Calculated properties

According to HSE06 on r²SCAN+rVV10 geometries, a stack of MoS2, MoS2 and WS2 (bottom to top) in AbA BaB CbC stacking (site order bottom to top, uppercase = anion, coherently strained layers) (remark: not checked against measurements) has a Γ-point valence band edge referenced to the upper vacuum level of -5.722 eV, a projected weight of the highest-energy valence band state on layer 1 from the bottom of 13 %, a projected weight of the highest-energy valence band state on layer 2 from the bottom of 52 %, a projected weight of the highest-energy valence band state on layer 3 from the bottom of 35 %, a K-valley conduction band edge Ec relative to the vacuum level on the upper side of -4.153 eV and a layer-projected weight of the conduction band minimum (CBM) on layer 1 from the bottom of 0.00 %.
At the r²SCAN level, an O atom (bonded to 1 Ga and 2 Zn; 3.09 Å from the defect) at interstitial H (charge -1; as H on metal; nearest metals Zn at 1.6 Å, Zn at 1.6 Å, Zn at 2.6 Å, Zn at 2.8 Å and Zn at 3.5 Å) in a-Ga-Zn-O (cation ratio Ga:Zn = 1:2) (remark: such values missed their lab check; a learned potential made the glass; usually not the lowest form at this charge; includes a lasting rearrangement of the glass) shows a ¹⁷O quadrupole coupling constant (C_Q) of 4.69 MHz and a η (EFG) of 0.48.
According to optB88-vdW//rev-vdW-DF2, the dissociation of adsorbed SiF2I into adsorbed SiFI and adsorbed F on the Ru/Si-terminated (110) surface of CsCl-type RuSi (remark: not checked against measurements) has a reaction energy for separately adsorbed reactants and products of 0.93 eV.
At the rev-vdW-DF2 level, CoAl(110) slab with Al/Co termination and an OH adsorbate layer (A = 0.91 nm²) (remark: not checked against measurements) shows an average formation energy per adsorbate at a coverage of 1.1 nm⁻², relative to gas-phase H2O and H2 of -0.86 eV and an average formation energy per adsorbate at a coverage of 4.4 nm⁻², relative to gas-phase H2O and H2 of -0.97 eV.